Q: What does ωB97M-V/SMD//B3LYP-D4 give for the second transition state in the aqueous oxidation of the Si-Si bond of Si(OH)-Si at a corner of a ten-atom cage cut from silicon and capped with H, as on a (111) face (a cluster model of silicon) by H2O2 with HF (3 further explicit waters, etchant at 1 mol/L, its parts already together, multistep oxidation; at this point: Si-O forms, Si-Si breaks, O-O breaks and 3 H transfers)?
A: The Si-Si Wiberg bond order (bond to the leaving group) is 0.66, the intrinsic atomic orbital charge on the central Si is 0.71 e and the intrinsic atomic orbital charge on the leaving Si is 0.14 e.